Task: estimate the B3LYP-D4/C-PCM result for the third intermediate in the aqueous cleavage of the B-N bond of B(NH2)2-NHB(NH2)2 (a cluster model of boron nitride) by water (3 further explicit waters, in pure water, associative path; at this point: adduct).
Answer: B-N distance (bond to the leaving group) 1.656 Å, B-O distance (new bond) 1.483 Å and angle between the new bond and the bond to the leaving group 106 degrees